In0.625Al0.375P0.375Sb0.625–InAs1−xPx (x = 0.3125) heterointerface on a (110) InAs substrate by HSE06 + spin-orbit coupling => electron barrier from the first layer into the second -0.827 eV, hole barrier from the first layer into the second 0.344 eV, calculated first layer's gap 0.958 eV, calculated second layer's gap 0.475 eV
TiSi2(010) [Cmcm]/BaMoO4(001) [I41/a] contact by r2SCAN+rVV10 with HSE06 band edges (remark: this method failed a lab check: a barrier's change between two metals on one substrate) => electron barrier 0.90 eV, hole barrier 4.62 eV
amorphous Zn0.9Y0.1O1.05 deposited on InAlAs2 by r²SCAN (remark: a learned potential made the glass; this method failed its lab check) => insulator density 5.391 g/cm³, insulator's optical permittivity 4.165
Pd(111) in contact with BeAl2O4(100) by r2SCAN+rVV10 => spacing 1.97 Å
I-4 BAsO4(100) on P21/c La2SiO5(010) by r2SCAN+rVV10 with HSE06 band edges => valence offset (film less substrate) -2.45 eV, conduction offset (film less substrate) -1.95 eV
amorphous ZrO2 with a crystalline Nb3Zr overlayer, with 2 interfacial O atoms per nm² by r²SCAN (remark: a learned potential made the glass; this method failed its lab check) => effective work function 3.740 eV
LaBi(100) [Fm-3m] on NaF(100) [Fm-3m] by r2SCAN+rVV10 (remark: this method failed a lab check: work of separation) => work of separation 0.54 J/m²
SiC(110) [F-43m] on PbTiO3(100) [P4mm] by r2SCAN+rVV10 => work of separation 2.40 J/m², shortest distance across 1.66 Å, interface dipole 1.91 eV
Y(0001) in contact with TaSi2(0001) by r2SCAN+rVV10 (remark: this method failed its lab check) => work of separation 3.45 J/m², work of adhesion (at most twice the metal's surface energy) 2.42 J/m², contact angle 0 degrees
MnGa(001) [P4/mmm] on Co2Si(001) [Pnma] by r2SCAN+rVV10 => shortest distance across 2.31 Å
Pnma Ca2Si(100) on P212121 KAs(001) by r2SCAN+rVV10 => work of separation 0.66 J/m², shortest distance across 2.96 Å, interface dipole 1.35 eV
Cu(001) in contact with TiSi-terminated Ti5Si3(10−11) by r2SCAN+rVV10 => work of separation 3.29 J/m², work of adhesion (at most twice the metal's surface energy) 3.29 J/m², contact angle 51 degrees, spacing 0.90 Å
amorphous Mg0.9Hf0.1O0.67N0.29 deposited on GaN by r2SCAN with hybrid band edges (remark: a learned potential made the glass) => hole barrier 0.363 eV
Ta(110) in contact with SnO2-terminated BaSnO3(001) by r2SCAN+rVV10 => spacing 1.87 Å
YGe(111) [Cmcm] on Sb2S3(100) [Pnma] by r2SCAN+rVV10 => shortest distance across 2.27 Å, interface dipole -0.70 eV
AgAlSe2(101) [I-42d] on a MgSiAs2(101) [I-42d] substrate, fit 2 by r2SCAN+rVV10 with dielectric-dependent hybrid r2SCAN band edges (remark: this method missed its lab check) => valence offset (film less substrate) -0.26 eV, conduction offset (film less substrate) 0.54 eV
Au(001) in contact with rutile-type GeO2(100) by r2SCAN+rVV10 => spacing 2.40 Å
Au(100) [Fm-3m] on Ca4Al6O13(100) [I-43m] by r2SCAN+rVV10 (remark: this method failed a lab check: work of separation) => work of separation 0.62 J/m²
WSe2 on PbI2 by r2SCAN+rVV10 => binding energy 11.84 meV/Å², spacing 3.656 Å, interface dipole 0.04 eV
F-43m AlSb(110) on F-43m CdSe(110) by HSE06 (remark: this method missed its lab check) => conduction offset (film less substrate) 1.45 eV
Mo2GaC(10-10) [P63/mmc] on CdSnAs2(101) [I-42d] by r2SCAN+rVV10 => shortest distance across 2.57 Å, interface dipole -0.43 eV
P-6m2 WN(10-10) on Pbcn CaB2O4(001) by r2SCAN+rVV10 => shortest distance across 1.62 Å, interface dipole 1.26 eV
Fm-3m SrCl2(111) on P-3m1 HfS2(0001) by r2SCAN+rVV10 => work of separation 0.17 J/m², shortest distance across 3.28 Å, interface dipole -0.08 eV
amorphous La0.8Be0.2O1.4 deposited on 4H-SiC by r2SCAN with hybrid band edges (remark: a learned potential made the glass; this method failed a lab check: barrier for electrons) => electron barrier 0.311 eV
BaTiO3(100) [P4mm] on a Ge(100) [Fd-3m] substrate by r2SCAN+rVV10 with dielectric-dependent hybrid r2SCAN band edges (remark: this method missed its lab check) => valence offset (film less substrate) -3.26 eV, conduction offset (film less substrate) -0.23 eV; vs observed: the interface of Ge with BaTiO3: conduction band offset = 0.1 eV (in size, approximate; epitaxial a-axis film on Ge with half-monolayer Sr template)
KInTe2(211) [I4/mcm] on a GdInO3(10-10) [P63cm] substrate by r2SCAN+rVV10 with HSE06 band edges (remark: 4f levels left out) => valence offset (film less substrate) 1.78 eV, conduction offset (film less substrate) -0.15 eV
MoSi2(001) [I4/mmm]/B6P(10-11) [R-3m] contact by r2SCAN+rVV10 with HSE06 band edges (remark: this method failed a lab check: a barrier's change between two metals on one substrate) => electron barrier 1.80 eV, hole barrier 1.40 eV
AgAlS2(101) [I-42d] on Ag3AsS4(010) [Pmn21] by r2SCAN+rVV10 => work of separation 0.47 J/m², shortest distance across 2.50 Å, interface dipole 0.18 eV
F-43m CuCl(110) on R-3m B6P(10-11) by r2SCAN+rVV10 with HSE06 band edges => valence offset (film less substrate) 0.42 eV, conduction offset (film less substrate) -0.42 eV
ScAl3(100) [Pm-3m]/BiInO3(110) [Pna21] contact by r2SCAN+rVV10 with HSE06 band edges (remark: this method failed a lab check: a barrier's change between two metals on one substrate) => hole barrier 2.72 eV
CdZnTe2(100) [P-4m2] [zincblende (110)] on CaPdF6(01-12) [R-3] by r2SCAN+rVV10 => work of separation 0.65 J/m², shortest distance across 1.98 Å, interface dipole -1.38 eV
PtBi2/Si(111) contact by r2SCAN with HSE06 band edges (remark: this method failed its lab check) => electron barrier 0.74 eV, hole barrier 0.38 eV